DFT results

* SnSiC2 (P-4m2): WC (remark: doubtful: it includes the strain energy of another functional's geometry) E_mix (ref. SiC and SnC, both F-43m) 100.8 meV per atom